Computed values

formula, symmetry, case, method, remark, result
C₄H₁₀Br₂CuN₁₀, "P1̄, no. 2", -, r²SCAN+rVV10, doubtful, orientationally averaged effective hole mass (harmonic average) 5.787 m₀
WCo₃Si₄, "R3, no. 146", -, GFN1-xTB (tight binding), -, min. optical phonon freq. at Γ (imag. as negative) 87.65 1/cm
CuBeSe2, I-42d, -, MS2, -, DOS near EF (about ±0.2 eV) 0.685 states/eV per atom
NaLa2TlSe3S, P1, -, DFT (r2SCAN), -, orientationally averaged effective hole mass (harmonic average) 0.383 m₀; energy relative to the Pm ordering 4.050 meV/atom
CsKLaBiSe₄, "P2/m, no. 10", -, DFT (PBEsol), -, computed min. direct gap 1.872 eV
CSe₂, "Pa3̄, no. 205", at 0.5 GPa, SevenNet-l3i5+D3(BJ) (machine-learned potential), -, atomic volume 28.2 Å3/atom
Hf4FeCu3, Pmmm, +0.8% biaxial strain in the (001) plane, DFT (r2SCAN), -, computed VBM–CBM gap 0.00 eV
Hg₂SiTe₄, "I4̄2m, no. 121", -, PBEsol+D3(BJ), -, computed VBM–CBM gap 0.71 eV
CoW, "Pm3̄m, no. 221", on the lattice of CoFe, DFT (PBEsol), -, magnetic moment per atom 0.00 μB per atom
CsICl6, R-3, "-4.5% biaxial strain in the (0001) plane, other dimensions held", DFT (r2SCAN), -, orientationally averaged effective hole mass (harmonic average) 3.026 m₀; median of the optical transition energies 4.935 eV; strain energy 14.77 meV/atom; mean in-plane normal stress in the tension-positive convention -1.783 GPa
Cs₂Ag₂HfSe₄, "C222, no. 21", -, DFT-LDA, -, computed min. direct gap 1.948 eV
HgCu2SbS4, I-42m, -, PET-MAD-S 1.6 (machine-learned potential), -, heat of formation -0.24 eV atom⁻¹
In2Al4P3Sb3, P3m1, "-3% biaxial strain in the (0001) plane, other dimensions held", DFT (PBEsol), -, computed VBM–CBM gap 0.00 eV
KAu₂PO₄, "I4̄2m, no. 121", -, DFT (PBEsol), -, computed VBM–CBM gap 0.00 eV
CaCoNiGe₂, "I4̄m2, no. 119", "-3% biaxial strain in the (001) plane, other dimensions held", HSEsol, -, DOS near EF (about ±0.2 eV) 0.347 states/eV per atom; spin polarization around the Fermi energy 21.48 %; max. atomic spin moment ms 1.215 μB
Ba3Ag2Sb4, C2/m, +4.5% shear strain between [001] and [010], hybrid DFT (HSE06), -, computed VBM–CBM gap 0.00 eV